Simulation summary

Compound  System  Functional  Remark  Result
the reaction HCOOH* → HCO* + OH* on Ru(0001) precovered with 1.3 dmbd per nm²  1.59 nm² cell, dmbd: 2,3-dimethylbutadiene  r2SCAN+rVV10//rev-vdW-DF2  the same calculation in rev-vdW-DF2 missed its lab check on clean surfaces' barriers; an adsorbed state may be short-lived  E_a,rev (from separately adsorbed products) 0.63 eV
the reaction HCHO* → HCO* + H* on Mo(110) precovered with 2.3 acac per nm²  1.75 nm² cell, acac: acetylacetonate  optB88-vdW//rev-vdW-DF2  the same calculation in rev-vdW-DF2 missed its lab check on clean surfaces' barriers; the layer rearranges into a higher form than its reference, and a lower one may exist; the layer has a lower arrangement that the search missed  E_a,rev (from separately adsorbed products) 0.70 eV
the reaction SiH4* → SiH3* + H* on Co/Si-terminated CoSi(100) precovered with 3.4 CO per nm²  1.17 nm² cell  rev-vdW-DF2  this method missed its lab check on clean surfaces' barriers  E_a,rev (from separately adsorbed products) 0.51 eV; apparent activation energy relative to the gas-phase reactant -1.02 eV